Calculations on TiPt2Al (space group P4/mmm) (-3% biaxial strain in the (001) plane, other dimensions held) with hybrid DFT (HSE06) yield a mean density of states in a window of roughly ±0.2 eV centred on E_F of 0.296 states/eV per atom, a mean carrier speed at the Fermi energy of 6.542 10⁵ m/s, a strain-induced change in total energy of 44.92 meV/atom and a ⟨σ_∥⟩ (tension positive) of -17.66 GPa.
With mBEEF, we obtain for NbW4PtAl2 (space group Pm, no. 6) a mean density of states in a window of roughly ±0.2 eV centred on E_F of 0.546 states/eV per atom.
Calculations on AlGa (space group R-3m) (-1% biaxial strain in the (0001) plane) with LAK yield a mean density of states in a window of roughly ±0.2 eV centred on E_F of 0.363 states/eV per atom and a mean carrier speed at the Fermi energy of 15.14 10⁵ m/s.
Calculations on Nb2Ir3Zn (space group P4/mmm) (on the lattice of Mn2Ir3Zn) with vdW-DF-cx yield a mean density of states in a window of roughly ±0.2 eV centred on E_F of 0.700 states/eV per atom.
With PBEsol+SOC, we obtain for ScNb2Al4 (space group I4/mmm, no. 139) (lattice fixed to that of LuNb2Al4) a mean density of states in a window of roughly ±0.2 eV centred on E_F of 0.491 states/eV per atom.
With WC, we obtain for ordered NiSn0.25Si0.75 (space group Cmm2, no. 35) a mean density of states in a window of roughly ±0.2 eV centred on E_F of 0.289 states/eV per atom.
Calculations on Ni2Ge (space group P-62m, no. 189) with DFT (r2SCAN) yield a mean density of states in a window of roughly ±0.2 eV centred on E_F of 0.344 states/eV per atom.
With N12, we obtain for CdFeRh4Al2 (space group P4/mmm, no. 123) a mean density of states in a window of roughly ±0.2 eV centred on E_F of 0.295 states/eV per atom, a spin polarization near the Fermi level of -32.97 % and a largest on-site spin moment of 3.024 μB.
With r²SCAN+D3(BJ), we obtain for Ti2SnSSe5 (space group Cm, no. 8) a mean density of states in a window of roughly ±0.2 eV centred on E_F of 0.168 states/eV per atom.
Calculations on Ni6AlTe2 (space group I4mm, no. 107) (+1.5% [001] uniaxial strain) with DFT (r2SCAN) yield a mean density of states in a window of roughly ±0.2 eV centred on E_F of 0.578 states/eV per atom, a strain-induced change in total energy of 0.628 meV/atom and a stress along the uniaxial loading direction (positive for tension) of 1.016 GPa.
With DFT (LDA), we obtain for Bi2AsTe (space group R-3m, no. 166) (remark: doubtful) a mean density of states in a window of roughly ±0.2 eV centred on E_F of 0.601 states/eV per atom and a mean carrier speed at the Fermi energy of 9.566 10⁵ m/s.
Calculations on CoNiCu6 (space group P4/mmm, no. 123) (lattice fixed to that of NiPtCu6) with DFT-PBEsol yield a mean density of states in a window of roughly ±0.2 eV centred on E_F of 0.909 states/eV per atom, a spin polarization near the Fermi level of -56.48 % and a largest on-site spin moment of 1.475 μB.
Calculations on Ga3PBi2 (space group P4/mmm, no. 123) with hybrid DFT (HSE06) yield a mean density of states in a window of roughly ±0.2 eV centred on E_F of 0.401 states/eV per atom, an elastic stiffness coefficient c11 of 111.7 GPa, an elastic stiffness coefficient c12 of 31.90 GPa, an elastic stiffness coefficient c13 of 37.69 GPa, an elastic stiffness coefficient c33 of 63.48 GPa and an elastic stiffness coefficient c44 of -0.19 GPa.
Calculations on θ-Al2Cu (space group I4/mcm, no. 140) (+1.2% isotropic strain within the (100) plane) with hybrid DFT (HSE06) yield a mean density of states in a window of roughly ±0.2 eV centred on E_F of 0.292 states/eV per atom, a strain-induced change in total energy of 2.841 meV/atom and a ⟨σ_∥⟩ (tension positive) of 2.326 GPa.
Calculations on ordered AlP0.2As0.8 (space group R-3m, no. 166) (+3.6% [0001] uniaxial strain) with hybrid DFT (HSE06) yield a mean density of states in a window of roughly ±0.2 eV centred on E_F of 0.262 states/eV per atom.
Calculations on Ba3Sn2Ge2 (space group Immm, no. 71) (lattice fixed to that of Ba3Ga2Ge2) with DFT (r2SCAN) yield a mean density of states in a window of roughly ±0.2 eV centred on E_F of 0.479 states/eV per atom.
Calculations on Cu2CoTiSe4 (space group I-42m) with vdW-DF-cx yield a mean density of states in a window of roughly ±0.2 eV centred on E_F of 0.484 states/eV per atom, a spin polarization near the Fermi level of -89.58 % and a largest on-site spin moment of 2.065 μB.
Calculations on SnVMoS6 (space group P3m1, no. 156) (at 4 gigapascals) with TASK yield a mean density of states in a window of roughly ±0.2 eV centred on E_F of 0.257 states/eV per atom, a spin polarization near the Fermi level of 55.50 % and a largest on-site spin moment of 1.440 μB.
Calculations on NiAs-type AlP ((11-20) plane strained biaxially by -2.25%, remaining dimensions unchanged) with DFT-PBEsol yield a mean density of states in a window of roughly ±0.2 eV centred on E_F of 0.153 states/eV per atom, a mean carrier speed at the Fermi energy of 6.206 10⁵ m/s, a strain-induced change in total energy of 14.03 meV/atom and a ⟨σ_∥⟩ (tension positive) of -6.471 GPa.
Calculations on Mn3Fe3PtCo (space group P4mm, no. 99) with DFT (r2SCAN) yield a mean density of states in a window of roughly ±0.2 eV centred on E_F of 0.942 states/eV per atom, a spin polarization near the Fermi level of -1.23 % and a largest on-site spin moment of 3.072 μB.
Calculations on Ag7Cu (space group Fm-3m, no. 225) with hybrid DFT (HSE06) yield a mean density of states in a window of roughly ±0.2 eV centred on E_F of 0.249 states/eV per atom.
With DFT (r2SCAN), we obtain for Ti4MoGeSi2 (space group Imm2) (-2.4% biaxial strain in the (001) plane) a mean density of states in a window of roughly ±0.2 eV centred on E_F of 0.597 states/eV per atom, a strain-induced change in total energy of 10.46 meV/atom and a ⟨σ_∥⟩ (tension positive) of -4.726 GPa.
With DFT-PBEsol, we obtain for Ca2TaO3 (space group Immm) a mean density of states in a window of roughly ±0.2 eV centred on E_F of 0.389 states/eV per atom.
With r²SCAN+SOC, we obtain for Nb3GaN (space group Cmcm, no. 63) a mean density of states in a window of roughly ±0.2 eV centred on E_F of 0.465 states/eV per atom.
With hybrid DFT (HSE06), we obtain for AuCu2Sn4 (space group C2/m) a mean density of states in a window of roughly ±0.2 eV centred on E_F of 0.331 states/eV per atom.
Calculations on CrCuPd6 (space group P4/mmm, no. 123) with DFT (r2SCAN) (remark: not the ground state) yield a mean density of states in a window of roughly ±0.2 eV centred on E_F of 1.272 states/eV per atom, a spin polarization near the Fermi level of 28.58 % and a largest on-site spin moment of 3.262 μB.
Calculations on D03-ordered Fe3Al with optB88-vdW yield a mean density of states in a window of roughly ±0.2 eV centred on E_F of 0.879 states/eV per atom, a mean carrier speed at the Fermi energy of 2.476 10⁵ m/s, a spin polarization near the Fermi level of -44.62 % and a largest on-site spin moment of 2.306 μB. Experiment gives it an ordered moment of 1.46 μB (D03, for Fe, Fe1 site).
Calculations on Cu3SbSe4 (space group I-42m, no. 121) with DFT-PBEsol yield a mean density of states in a window of roughly ±0.2 eV centred on E_F of 0.326 states/eV per atom.
Calculations on In2ZnN (space group Cmcm, no. 63) (+3% [100] uniaxial strain, lateral dimensions fixed) with DFT (LDA) yield a mean density of states in a window of roughly ±0.2 eV centred on E_F of 0.239 states/eV per atom.
With DFT (r2SCAN), we obtain for PtCu3Al4 (space group Im-3m) a mean density of states in a window of roughly ±0.2 eV centred on E_F of 0.191 states/eV per atom.
Calculations on Hf3Ni3Ge2Si (space group P-62m, no. 189) (+3.6% isotropic strain within the (10-10) plane) with DFT (r2SCAN) yield a mean density of states in a window of roughly ±0.2 eV centred on E_F of 0.453 states/eV per atom and a ⟨σ_∥⟩ (tension positive) of 8.665 GPa.
With DFT-PBEsol, we obtain for AuZn5 (space group Cmmm, no. 65) a mean density of states in a window of roughly ±0.2 eV centred on E_F of 0.269 states/eV per atom.